DFT results

crystal & space group & expt. & theory & bulk modulus [GPa] \\
\hline
Ag3AuIn2Ga2Te8 & P-4 & - & r2SCAN+rVV10 & 49 \\
LuYO2(O2) & Cm & - & r²SCAN & 165 \\
tetragonal O5S2Sn2Sr3 & I4/mmm, #139 & - & r2SCAN+rVV10 & 100 \\
tetragonal GaMgNaSe4Sr & I-4, #82 & - & r²SCAN & 37 \\
monoclinic Bi2Hf4Ir3Pt2ScSn2Te & Cm, #8 & - & r²SCAN & 144 \\
rhombohedral tin monoxide (SnO) & R-3, #148 & SnO (P4/nmm): bulk modulus 35 GPa & r²SCAN & 24 \\
Rb8HfS4 & F-43m & - & r2SCAN+rVV10 & 7 \\
tetragonal B4BaIr4 & P4_2/n, #86 & - & r²SCAN & 219 \\
monoclinic As4Cs2P3Tl & Cc, #9 & - & r2SCAN+rVV10 & 12 \\
tetragonal O16Sc11Zr & I4/mmm, #139 & - & r²SCAN & 197 \\
rhombohedral Ni3O8Pd & R-3m, #166 & - & r²SCAN & 116 \\
orthorhombic AgBa9Cd4Sb9 & Pmc2_1, #26 & - & r2SCAN+rVV10 & 36 \\